Calculated properties

SrNiSnGe2 in I4mm, neutral Sn vacancy, 25-atom cell by r²SCAN -> average nearest-neighbor outward relaxation at the defect site -0.016 Å, largest atomic shift in the host crystal 0.222 Å
Ba₄Mg₅La in P4/mmm, no. 123, (110) facet, 8.9 Å thick by SOGGA -> DOS within ~0.2 eV of EF 1.306 states/eV per atom
Sc₃Ni₄Ge₄ in Immm, no. 71, Si incorporated on the Ge sublattice (Si_Ge) (9-fold site), substituted fraction x = 1/12 by HSE -> substitution energy E_sub -0.06 eV
Ti₂CSb in P6₃/mmc, no. 194, (101̄0) facet, 11.1 Å thick by r²SCAN -> ⟨dNN⟩ 2.286 Å, distance between the top and bottom atomic planes of the slab 10.49 Å, separation of the closest pair of atoms 2.025 Å
TiTaRu6 in P4/mmm, neutral Ta vacancy, 32-atom cell by r²SCAN -> DOS within ~0.4 eV of EF 1.188 states/eV per atom
La₃AgO₆ in P2/m, no. 10 by HSE12 -> median photon energy of the optical transitions 8.945 eV
NbSe2IBr in P-1, sheet, 4 layers by HSE12s -> computed lowest direct band-gap energy E_dir 1.840 eV
CaTi₂O₄ in Cmcm, no. 63, Al incorporated on the Ti sublattice (Al_Ti), substituted fraction x = 1/12 by GAM -> DOS within ~0.4 eV of EF 0.478 states/eV per atom
Y₂RhSn in P2₁/m, no. 11, (010) facet, 3.9 Å thick by r2SCAN+SOC -> work function 3.59 eV
MoSSe, Cl incorporated on the S sublattice (Cl_S) in a sheet, substituted fraction x = 1/12 by MVS (remark: doubtful) -> work function 4.63 eV
Pt₄CuSn in C2/m, no. 12, (100) facet, 4.4 Å thick by GGA-PBEsol -> surface energy per unit area 1.49 J/m²
TaNb₃C₂ in Pmn2₁, no. 31, neutral antisite Nb on the Ta sublattice (Nb_Ta), 24 atoms per supercell by r2SCAN+SOC -> DOS within ~0.4 eV of EF 0.327 states/eV per atom